Calculated properties

Crystal; Symmetry; System; Theory; Remark; Result
single Au adatom on monolayer h-BN; -; -; HSE06+D3(BJ)//r²SCAN+rVV10; the same calculation in r2SCAN+rVV10 missed its lab check on metal adatoms; adsorption energy from the free atom (negative if bound) -0.322 eV
SiH4(a) + Br(a) → SiH3(a) + HBr(a) reaction on the Si-terminated (10-11) slab of hexagonal MoSi2; -; -; r²SCAN+rVV10//rev-vdW-DF2; "not checked against measurements; the surface itself rearranges"; reaction energy (each species adsorbed separately) 0.60 eV
HfSiO4; I4_1/amd; F–vacancy defect pair (FO–VO), charge state -1, Cs symmetry; RPBE at r²SCAN's lattice; -; bond length F-Hf (the shortest at the defect) 2.083 Å
a single Ti adatom at an A step (with a square microfacet) of Re(0001); -; -; r²SCAN+rVV10; -; "distance to the nearest Re atom (at the step's foot) 2.54 Å; Bader charge (at the step's foot) 1.11 e; magnitude of its Hirshfeld spin moment (at the step's foot) 0.00 μB"
Mo(110), with half a layer of O in threefold hollows (2×1); -; "band of the umbrella of CH3 bonded to N (mixed with the antisymmetric deformation of CH3 bonded to N; 2 modes per cell) at the reacting site after the step SiMe3(NMe2) → SiMe3* + NMe2*, 1.1 nm² cell"; r²SCAN+rVV10; the product may have lower forms; share of the named motion in the band 60 %
amorphous Ga-Zn mixed oxide with a molar Ga-to-Zn ratio of 1:2; -; "O atom (bonded to 2 Ga and 2 Zn; to 1 Ga and 3 Zn without the defect; 3.64 Å from the defect) at an O vacancy (charge 0; the missing O was bonded to 1 Ga and 3 Zn; nearest metals Zn at 1.4 Å, Zn at 1.8 Å, Zn at 1.8 Å, Ga at 3.2 Å and Zn at 3.2 Å)"; DFT-r2SCAN; "such values missed their lab check; a learned potential made the glass; includes a lasting rearrangement of the glass"; "quadrupole coupling C_Q of ¹⁷O 3.19 MHz; field-gradient asymmetry η 0.88"
m-HfO2; -; La–H defect pair (La(Hf)–H(i)), charge -2, C1 symmetry, local vibrational mode: the 3rd highest of 3; HSE06 at r²SCAN's lattice; -; harmonic wavenumber (96-site cell, one k-point) 980 cm-1
dissociation of adsorbed CH3OH into adsorbed CH3O and H on Ir(211) at an EtCp precoverage of 1.6 nm⁻²; -; 1.82 nm² of surface per periodic cell; rev-vdW-DF2; -; "O-H distance in the transition state (breaking bond) 1.35 Å; magnitude of the transition state's imaginary frequency (rigid slab) 1127 cm-1; net Bader charge on the adsorbate in the transition state -0.20 e; zero-point correction to the forward barrier -0.20 eV"
hydroxylated anatase-phase TiO2 (001), terminal OH site density 4.7 per nm²; -; "reaction O-H* + (O)2Ti(NMe2)2* → (O)3Ti(NMe2)* + HNMe2 (later ligand exchange; following O-H* + Ti(NMe2)4 → O-Ti(NMe2)3* + HNMe2 and then O-H* + O-Ti(NMe2)3* → (O)2Ti(NMe2)2* + HNMe2; the grafted Ti is bonded to two O of the surface), cell cross-section 1.28 nm² parallel to the surface"; r²SCAN+rVV10; "the proton has already passed before the step; the starting fragment isn't quite the equation's"; zero-point correction to the activation barrier (from an intermediate) -0.04 eV
α-cristobalite SiO2(101) with 4.9 Q³ silanols/nm²; -; "C atom (bonded to 3 H and In; one of 2 alike) of intact adsorbed InMe2Cl, θ = 0.61 nm⁻²"; r²SCAN on r²SCAN+rVV10 geometries; -; "Bader charge of C (ground state) -0.33 e; Bader charge of C (with the core hole, counting its charge) -1.20 e; adsorbate's gain of Bader electrons with the core hole (which overstates the charge transfer) 0.07"
interstitial Ga near the interface of amorphous Al2O3 on amorphous InGa3Zn2O8; -; 1.3 Å into the amorphous InGa3Zn2O8 from interface 1, bonded to 4 O at charge +3, bonded to 1 Ga + 3 O at charge +1; HISS; "one site in one model; includes a wider rearrangement of the stack; the defect moves or rebonds away from this site; not converged with the cell's size; an unsure charge correction; the same calculation in HSE06 missed its lab check"; effective correlation energy U (charge +2) -2.39 eV
reaction Zr(CH3C(CH2)CH3)F3* → ZrF3* + CH3C(CH2)CH3* on Al-terminated D023-ZrAl3(110); -; -; rev-vdW-DF2; -; "Zr-C distance in the transition state (breaking bond) 3.66 Å; magnitude of the transition state's imaginary frequency (rigid slab) 145 cm-1; net Bader charge on the adsorbate in the transition state -1.62 e; zero-point correction to the forward barrier -0.03 eV"